Compound, Symmetry, System, Functional, Remark, Result
trigonal Zr2Sn2S3Se5, No. 156, "As_Se (site 2 of 5), 1 in every 20 substituted", BEEF-vdW, -, substitution energy 2.0 eV
tetragonal Co4PdSe8, No. 119, -, LDA, -, density of states within about 0.4 eV of the Fermi level 0.600 states/eV per atom
tetragonal In4GaN5, No. 82, "C_N (next to 4 In), 1 in every 15 substituted", SCAN+rVV10, doubtful: it includes the strain energy of another functional's geometry, substitution energy 3.4 eV
Pt2Se3Te, P2/m, -, rVV10, -, density of states within about 0.4 eV of the Fermi level 0.340 states/eV per atom